Computed values

Mo2YLaN6 [Amm2], under biaxial strain of -1.5% in the (010) plane
functional: r2SCAN meta-GGA
a-axis lattice constant: 6.069 Å
unit-cell edge length b: 3.527 Å
unit-cell parameter c: 13.20 Å
mass density: 5.921 g/cc
average nearest-neighbor distance: 1.957 Å
shortest Y nearest-neighbour distance: 2.413 Å

TiIn2CaO6 [R3], pressurized to 6 GPa
functional: DFT (PBEsol)
lowest zone-center optical phonon frequency (negative if imaginary): 129.9 cm-1
mean electronic dielectric constant ε∞: 5.008
long-wavelength index of refraction (isotropic average): 2.238
extraordinary minus ordinary refractive index: -0.096

Na2ThPbSeS3 [Pm]
functional: r2SCAN meta-GGA
lowest zone-center optical phonon frequency (negative if imaginary): 40.66 cm-1
mean electronic dielectric constant ε∞: 5.679
long-wavelength index of refraction (isotropic average): 2.383

full-Heusler TaFe2Al [Fm-3m]
functional: r2SCAN meta-GGA
a-axis lattice constant: 5.866 Å
mass density: 10.52 g/cc
average nearest-neighbor distance: 2.540 Å
shortest Fe nearest-neighbour distance: 2.540 Å
d_max from Fe to its first coordination shell: 2.540 Å

PbSrBa2Se4 [P2/m], under biaxial strain of +1.5% in the (001) plane
functional: DFT-LDA
strain energy per atom: 2.906 meV per atom
direction-averaged in-plane stress σip (positive for tension): 0.972 GPa

PtPdSr2As2 [Pc]
functional: DFT (PBEsol)
formation energy: -1.0 eV atom⁻¹

Cs2SrS2O8 [R-3m]
functional: r2SCAN meta-GGA
remark: doubtful
mh* (harmonic average over directions): 7.972 m0

LuNaTe2 [R-3m]
functional: r2SCAN meta-GGA
conduction-band effective mass: 0.44 m0

Pt2PdFe [P4/mmm], under uniaxial strain of +1.5% in the [110] direction, other dimensions fixed
functional: r2SCAN meta-GGA
lowest zone-center optical phonon frequency (negative if imaginary): 100.9 cm-1

PtSTe [F-43m]
functional: DFT-LDA
calculated Eg^dir: 0.716 eV

NaAgAl2S2Te2 [C2]
functional: DFT (PBEsol)
remark: doubtful
mh* (harmonic average over directions): 0.442 m0

In4GaAs3P2 [R3m], pressurized to 1 GPa
functional: HSE06 hybrid DFT
calculated electronic band gap: 0.6 eV

PtLaAs [I41md]
functional: DFT (PBEsol)
lowest zone-center optical phonon frequency (negative if imaginary): 39.08 cm-1

BiIn2Ni4Ti4Sb [I-4]
functional: DFT (PBEsol)
formation energy: -0.4 eV atom⁻¹

GaNiMgSr [R3m]
functional: r2SCAN-L
calculated electronic band gap: 0.0 eV

Sn2Si3C4Ge [I-4m2]
functional: DFT (PBEsol)
formation energy: 0.4 eV atom⁻¹

NaKO [P4/nmm]
functional: MACE-MPA-0 (machine-learned potential)
average volume per atom: 17 Å^3/atom

Mg4CsPAs2 [P4/mmm]
functional: HSE06 hybrid DFT
remark: doubtful
conduction-band effective mass: 0.36 m0

AuPt3Ca2 [R-3m]
functional: vdW-DF-C09
average volume per atom: 19 Å^3/atom

LaPd2As2 [Fmmm]
functional: DFT (PBEsol)
average volume per atom: 19 Å^3/atom

Ce2N2Se [P-3m1], -3% biaxial strain in the (0001) plane
functional: PBEsol+SOC
lowest zone-center optical phonon frequency (negative if imaginary): 121.8 cm-1

GaAl2P2As [I-4m2]
functional: r2SCAN meta-GGA
calculated Eg^dir: 2.047 eV

NbOI2 [C2]
functional: HSE06+D3(BJ)
max. Γ phonon freq. (computed cell): 507.6 cm-1

Al2BPAs2 [P3m1], -0.5% biaxial strain in the (0001) plane
functional: DFT-LDA
average volume per atom: 19 Å^3/atom

SnAg3F7 [Cm], pressurized to 2 GPa
functional: DFT (PBEsol)
remark: doubtful
a-axis lattice constant: 7.719 Å
shortest Ag nearest-neighbour distance: 2.301 Å

SnAu4Y [P6/mmm]
functional: PET-OMat-S (machine-learned potential)
modulus of rigidity (Hill average): 13.63 GPa
Young's modulus (Voigt–Reuss–Hill average): 38.85 GPa
elastic constant C11: 134.1 GPa
elastic constant C12: 115.2 GPa
elastic constant C13: 54.92 GPa
elastic constant C33: 102.4 GPa

SnZr2Se3S3 [P1]
functional: r2SCAN+D3(BJ)
average volume per atom: 25 Å^3/atom

Sn2S3Se [C2/m]
functional: vdW-DF-C09
remark: doubtful: it includes the strain energy of another functional's geometry
formation energy: -0.5 eV atom⁻¹

AlPS3Se [P1]
functional: r2SCAN meta-GGA
lowest zone-center optical phonon frequency (negative if imaginary): 82.84 cm-1
mean electronic dielectric constant ε∞: 4.994
long-wavelength index of refraction (isotropic average): 2.235

ScVN2 [R-3m]
functional: PBEsol+DMFT
max. long-lived d moment (PM state): 0.501 μB
largest instantaneous d-shell magnetic moment: 1.793 μB
effective mass enhancement: 1.606

Zr2TiHfS2Se6 [P1]
functional: PET-OMat-S+D3(BJ) (machine-learned potential)
formation energy: -1.4 eV atom⁻¹

NaRbPH [P3m1], using the KNaPH cell parameters
functional: HSE06 hybrid DFT
calculated electronic band gap: 2.1 eV